Computed values

| Crystal | Space group | Theory | Interband part of Im ε(ω) at a photon energy of 0.5 eV | Interband part of Im ε(ω) at a photon energy of 0.75 eV | Interband part of Im ε(ω) at a photon energy of 1 eV | Interband part of Im ε(ω) at a photon energy of 1.25 eV | Interband part of Im ε(ω) at a photon energy of 1.5 eV | Interband part of Im ε(ω) at a photon energy of 2 eV |
|---|---|---|---|---|---|---|---|---|
| Co2La5B6 | R-3m | r2SCAN | 32 | 24 | 20 | 21 | 26 | 30 |
| Ca6PtAu5 | Cmmm | r2SCAN | 6.0 | 1.8 | 2.0 | 2.5 | 3.8 | 9.9 |
| GaY4CTe | Cmcm | r2SCAN | 39 | 23 | 21 | 20 | 20 | 14 |
| Bi2La4SeS | Imma | r2SCAN+rVV10 | 26 | 7.8 | 4.3 | 6.2 | 6.7 | 5.7 |